Computed values

[optB88-vdW//rev-vdW-DF2] SiH3N(CH3)2 on TaSi2(10-12) with Si termination and an I precoverage of 6.5 per nm², 1.53 nm² of surface per periodic cell (remark: the same calculation in rev-vdW-DF2 missed its lab check on clean surfaces; the surface itself rearranges; an adsorbed state may be short-lived; it may split as it lands; the search may have missed a lower arrangement of the layer): adsorption energy (negative if bound) = -0.57 eV
[r2SCAN+rVV10] CO2 on defective single-layer MoS2 (unsupported), with 1 in 16 S sites of the top S layer vacant, non-dissociative adsorption, θ = 0.72 nm⁻² (remark: not checked against measurements): adsorption energy (negative if bound) = -0.21 eV
[rev-vdW-DF2] Al(dmap)I2 adsorbed on Al-terminated Ni2Al3(10-11), dmap: 1-dimethylamino-2-propoxide (remark: this method missed its lab check; some starts fell apart, so it may be short-lived): adsorption energy (negative if bound) = -2.09 eV, formation energy (against Al(s), CH4(g), H2O(g), NH3(g), HI(g) and H2(g)) = -1.30 eV
[r2SCAN+rVV10//rev-vdW-DF2] adsorbed CO2 on Ir(111) with preadsorbed CO at 3.9 per nm², 1.03 nm² of surface per periodic cell (remark: the same calculation in rev-vdW-DF2 missed its lab check on clean surfaces): adsorption energy (negative if bound) = -0.27 eV, change in adsorption energy from the clean surface (positive if weaker) = -0.01 eV
[rev-vdW-DF2] ethanethiol adsorbed on clean Ni(100), non-dissociative adsorption, θ = 1.04 nm⁻² (remark: the same calculation in r2SCAN+rVV10 missed its lab check; at best metastable, as a reacted form is lower in r2SCAN+rVV10): adsorption energy (negative if bound) = -1.59 eV
[optB88-vdW//rev-vdW-DF2] NiCp(NO) adsorbed on Ni/Si-terminated NiSi(111) precovered with 2.6 Si per nm², 1.16 nm² of surface per periodic cell (remark: the same calculation in rev-vdW-DF2 missed its lab check on clean surfaces; an adsorbed state may be short-lived): adsorption energy (negative if bound) = -1.97 eV, change in adsorption energy from the clean surface (positive if weaker) = 0.88 eV
[r2SCAN+rVV10//rev-vdW-DF2] RuCl2(CO)3 adsorbed on Ru(0001) precovered with 7.9 NH per nm², 1.02 nm² cell (remark: the same calculation in rev-vdW-DF2 missed its lab check on clean surfaces; the layer rearranges into a higher form than its reference, and a lower one may exist): adsorption energy (negative if bound) = -4.05 eV
[HSE06-D3//r2SCAN+rVV10] acetic acid adsorbed on hydroxylated monoclinic ZrO2(-111), with 2.3 terminal OH, 2.3 bridging OH and 2.3 H2O per nm², non-dissociative adsorption, θ = 0.75 nm⁻² (remark: not checked against measurements; at best metastable, as a reacted form is lower in r2SCAN+rVV10): adsorption energy (negative if bound) = -1.42 eV
[r2SCAN+rVV10//rev-vdW-DF2] iodine adatom on PF3-precovered rhodium (111) (3.0 × 10¹⁴ PF3 per cm²), 1.01 nm² of surface per periodic cell (remark: the same calculation in rev-vdW-DF2 missed its lab check on clean surfaces; the slab's lower magnetic state isn't used): adsorption energy (negative if bound) = -3.61 eV, change in adsorption energy from the clean surface (positive if weaker) = 0.01 eV
[rev-vdW-DF2//r2SCAN+rVV10] Si2H6 adsorbed on fluorinated bixbyite Y2O3(111) with 3.1 bridging F per nm², non-dissociative adsorption, θ = 0.52 nm⁻² (remark: not checked against measurements): adsorption energy (negative if bound) = -0.49 eV
[rev-vdW-DF2] Al(N(CH3)2)3 adsorbed on Al-terminated RuAl(100) precovered with 2.5 (Cp) per nm², 1.61 nm² cell (remark: this method missed its lab check on clean surfaces): adsorption energy (negative if bound) = -0.91 eV, change in adsorption energy from the clean surface (positive if weaker) = 2.05 eV
[RPBE//rev-vdW-DF2] H2O on the Si-terminated tetragonal WSi2(112) surface at an initial O coverage of 14.5 atoms/nm², 1.24 nm² of surface per periodic cell (remark: the same calculation in rev-vdW-DF2 missed its lab check on clean surfaces; the surface itself rearranges; the layer rearranges into a higher form than its reference, and a lower one may exist; the layer has a lower arrangement that the search missed; may include a further rebuilding of the surface): adsorption energy (negative if bound) = -0.57 eV, change in adsorption energy from the clean surface (positive if weaker) = -0.44 eV